{"formula": "ordered Zr0.5Hf0.25Ti0.25O2", "sg": "Immm, No. 71", "xc": "MACE-MPA-0 (machine-learned potential)", "excess enthalpy over a mechanical mixture of Cmmm ZrTiO4 and Cmmm ZrHfO4 [meV/atom]": 9.250}